crystal  space group  system  functional  remark  refractive index at 589 nm, if that lies below the direct gap  birefringence at 589 nm, if that lies below the direct gap
Fr2GeH6  Fm-3m  gap: HSE06, wavelength: 589, thickness: 500  r²SCAN with independent particles and HSE06's gap, at 589 nm  -  1.87  0.000
CsSbSe2  P21/c  gap: HSE06, wavelength: 589, thickness: 500  r²SCAN+rVV10 with independent particles and HSE06's gap, at 589 nm  -  3.06  0.824
Ba3Tm4O9 (barium thulium oxide)  R3  gap: HSE06, wavelength: 589, thickness: 500  PBE with independent particles and HSE06's gap, at 589 nm  4f levels left out  2.01  0.029
Ca2GeSiN4  I-4  gap: G0W0, wavelength: 589, thickness: 500  r²SCAN with independent particles and G0W0's gap, at 589 nm  -  2.17  0.052
ordered Ba0.8Ca0.2S  R-3m  gap: HSE06, wavelength: 589, thickness: 500  r²SCAN+rVV10 with independent particles and HSE06's gap, at 589 nm  -  2.21  0.009
barium amide (Ba(NH2)2)  C2/m  gap: G0W0, wavelength: 589, thickness: 500  r²SCAN with independent particles and G0W0's gap, at 589 nm  -  1.65  0.094
Ba3TaVO8  P-3  gap: HSE06, wavelength: 589, thickness: 500  r²SCAN with independent particles and HSE06's gap, at 589 nm  -  2.05  0.015
FeS2O6F2  C2  gap: HSE06, wavelength: 589, thickness: 500  r²SCAN+U with independent particles and HSE06's gap, at 589 nm  -  1.57  0.047
LuYO3  Cm  gap: HSE06, wavelength: 589, thickness: 500  r²SCAN with independent particles and HSE06's gap, at 589 nm  -  1.99  0.046
Lu2SbSe3I3  Cm  gap: HSE06, wavelength: 589, thickness: 500  r²SCAN with independent particles and HSE06's gap, at 589 nm  -  2.93  0.207
barium metatantalate (BaTa2O6)  P-31m  gap: HSE06, wavelength: 589, thickness: 500  r²SCAN with independent particles and HSE06's gap, at 589 nm  -  1.95  0.066
TlMgPS4  I222  gap: HSE06, wavelength: 589, thickness: 500  r²SCAN+rVV10 with independent particles and HSE06's gap, at 589 nm  -  2.32  0.042
La2Hf4O11 (lanthanum hafnium oxide)  Cm  gap: HSE06, wavelength: 589, thickness: 500  r²SCAN with independent particles and HSE06's gap, at 589 nm  -  2.09  0.014
Rb2KMoF6 (rubidium potassium molybdenum fluoride)  Fm-3m  gap: HSE06, wavelength: 589, thickness: 500  r²SCAN with independent particles and HSE06's gap, at 589 nm  -  1.48  0.000
silver sodium nitrite (NaAg(NO2)2)  Cm  gap: HSE06, wavelength: 589, thickness: 500  r²SCAN with independent particles and HSE06's gap, at 589 nm  -  1.79  0.510
BeCO3  P3121  gap: HSE06, wavelength: 589, thickness: 500  r²SCAN with independent particles and HSE06's gap, at 589 nm  -  1.65  0.000
HgZn2Cl6  C2/m  gap: HSE06, wavelength: 589, thickness: 500  r²SCAN+rVV10 with independent particles and HSE06's gap, at 589 nm  -  1.93  0.123
Ti2SiO5  I41/amd  gap: HSE06, wavelength: 589, thickness: 500  r²SCAN with independent particles and HSE06's gap, at 589 nm  -  2.57  0.415
K4SeS2  R-3m  gap: G0W0, wavelength: 589, thickness: 500  r²SCAN+rVV10 with independent particles and G0W0's gap, at 589 nm  -  2.01  0.695
gold(I) bromide (AuBr)  Cmcm  gap: HSE06, wavelength: 589, thickness: 500  r²SCAN+D4 with independent particles and HSE06's gap, at 589 nm  -  2.32  0.585